Simulation summary

Task: estimate the TASK result for Ti3GeO8 (space group C222, #21).
Answer: computed direct–fundamental bandgap difference (TASK) 0.00 eV

Task: estimate the TASK result for KScS2 (space group R-3m, #166).
Answer: computed direct–fundamental bandgap difference (TASK) 0.60 eV

Q: What does TASK give for Ag3AsSe4 (space group Pmn21, #31)?
A: The computed direct–fundamental bandgap difference (TASK) is 0.03 eV.

Q: What does TASK give for La3Ga5GeO14 (space group P321)?
A: The computed direct–fundamental bandgap difference (TASK) is 0.06 eV.

Task: estimate the TASK result for SbO2F (space group Cc, #9).
Answer: computed direct–fundamental bandgap difference (TASK) 0.06 eV

Q: What does TASK give for MgCdSeS (space group P3m1, #156)?
A: The computed direct–fundamental bandgap difference (TASK) is 0.00 eV.

Task: estimate the TASK result for Na2HgSiO4 (space group I-42m, #121).
Answer: computed direct–fundamental bandgap difference (TASK) 0.91 eV

Task: estimate the TASK result for ScInS3 (space group R3c).
Answer: computed direct–fundamental bandgap difference (TASK) 0.11 eV

Q: What does TASK give for AgAlSeS (space group I212121, #24)?
A: The computed direct–fundamental bandgap difference (TASK) is 0.07 eV.

Q: What does TASK give for KZn2(BO3)F2 (space group R32, #155)?
A: The computed direct–fundamental bandgap difference (TASK) is 0.44 eV.

Q: What does TASK give for defect chalcopyrite HgGa2Te4?
A: The computed direct–fundamental bandgap difference (TASK) is 0.00 eV.

Task: estimate the TASK result for Zn3Al2Se6 (space group C2, #5).
Answer: computed direct–fundamental bandgap difference (TASK) 0.00 eV

Q: What does TASK give for TbSF (space group P4/nmm, #129) (remark: 4f levels left out)?
A: The computed direct–fundamental bandgap difference (TASK) is 0.00 eV.

Q: What does TASK give for hexagonal InGaO3 (space group P63/mmc)?
A: The computed direct–fundamental bandgap difference (TASK) is 0.22 eV.

Q: What does TASK give for Ca4GeN4 (space group P-1, #2)?
A: The computed direct–fundamental bandgap difference (TASK) is 0.01 eV.

Q: What does TASK give for ZrGe4O10 (space group P-1, #2)?
A: The computed direct–fundamental bandgap difference (TASK) is 0.00 eV.